First-principles data

According to r2SCAN, monoclinic GaIn7Sn4 (space group #12) has an absorptive part of the interband relative permittivity at 3 eV of 7.4 and an absorptive part of the interband relative permittivity at 5 eV of 2.2.